Calculated properties

Q: What does MACE-MPA-0 (machine-learned potential) give for Ta3NbW2Ag2 (Pmm2) (remark: doubtful: it relaxed to a cell whose proportions differ from the given one's by over 8%)?
A: The lowest optical phonon at the zone centre (negative if imaginary) is -31.00 cm⁻¹.

Q: What does PET-OMat-S (machine-learned potential) give for the nickel platinum bismuth oxide NiPtBi2O8 (P2/m, #10)?
A: The lowest optical phonon at the zone centre (negative if imaginary) is 49.02 cm⁻¹.

Q: What does PBEsol give for the uranium palladium antimonide UPdSb2 (P4/nmm, #129) (remark: not the ground state)?
A: The lowest optical phonon at the zone centre (negative if imaginary) is 47.55 cm⁻¹.

Task: estimate the HSE06 result for intermetallic Nb4Ta3Mo2 (P-3m1, #164).
Answer: lowest optical phonon at the zone centre (negative if imaginary) 74.54 cm⁻¹

Task: estimate the PBEsol result for TaNbPt14 (P-1).
Answer: lowest optical phonon at the zone centre (negative if imaginary) 82.73 cm⁻¹

Task: estimate the PET-OMat-S (machine-learned potential) result for intermetallic Sc4RhCo2Cd (R-3m, #166).
Answer: lowest optical phonon at the zone centre (negative if imaginary) 83.06 cm⁻¹

Task: estimate the MACE-MPA-0 (machine-learned potential) result for the copper indium bismuth selenide CuIn2BiSe2 (I-4m2, #119).
Answer: lowest optical phonon at the zone centre (negative if imaginary) 33.30 cm⁻¹

Task: estimate the MACE-MPA-0 (machine-learned potential) result for the hafnium zirconium nickel phosphide Hf2ZrNi4P4 (I-42m, #121).
Answer: lowest optical phonon at the zone centre (negative if imaginary) 44.81 cm⁻¹

Q: What does r2SCAN give for intermetallic FePdAl2 (P4/mmm, #123)?
A: The lowest optical phonon at the zone centre (negative if imaginary) is 148.7 cm⁻¹.

Task: estimate the PBEsol result for ordered Hg0.5Mg0.5Se (R3m, #160).
Answer: lowest optical phonon at the zone centre (negative if imaginary) 31.51 cm⁻¹

Q: What does MACE-MPA-0 (machine-learned potential) give for the barium scandium hafnium oxide BaSc2HfO6 (P4/mmm, #123)?
A: The lowest optical phonon at the zone centre (negative if imaginary) is -252.0 cm⁻¹.

Task: estimate the r²SCAN+D3(BJ) result for carbon dioxide (P4_2/mnm, #136).
Answer: lowest optical phonon at the zone centre (negative if imaginary) 102.8 cm⁻¹